First-principles data

Within PBEsol, a 2D form of ordered Mg<sub>0.5</sub>Cd<sub>0.5</sub>Cl<sub>2</sub> (+4% uniaxial strain in its plane, at right angles to a shortest lattice vector) is found to have a lattice constant a of 3.663 Å, a lattice constant b of 6.701 Å, a mean distance to the nearest neighbour of 2.543 Å, a height between the outermost atoms of 2.796 Å, a shortest distance from Cl to its first shell of neighbours of 2.512 Å and a longest distance from Cl to its first shell of neighbours of 2.682 Å.
Experiment gives unstrained CdSnO3 (perovskite type, Pnma) a density of 7.615 g/cm³ (X-ray cell volume). Within PBE, CdSnO3 (R32) (+3% biaxial strain in the (11-20) plane) is found to have a lattice constant a of 5.714 Å, a lattice constant c of 15.02 Å, a density of 6.758 g/cm³, a mean distance to the nearest neighbour of 2.134 Å, a shortest distance from Cd to its first shell of neighbours of 2.213 Å and a longest distance from Cd to its first shell of neighbours of 2.245 Å.
As measured, BeTe (F-43m) has a density of 5.09 g/cm³. wurtzite BeTe was studied in PBEsol, where its lattice constant a equals 3.953 Å, its lattice constant c equals 6.528 Å, its density equals 5.135 g/cm³ and its mean distance to the nearest neighbour equals 2.427 Å.
Ni<sub>3</sub>PtSi<sub>4</sub> (#26) (-1% uniaxial strain along [100]) was studied in PBE, where its lattice constant a equals 3.356 Å, its lattice constant b equals 11.55 Å, its lattice constant c equals 5.350 Å, its density equals 7.747 g/cm³, its mean distance to the nearest neighbour equals 2.318 Å and its shortest distance from Ni to its first shell of neighbours equals 2.288 Å.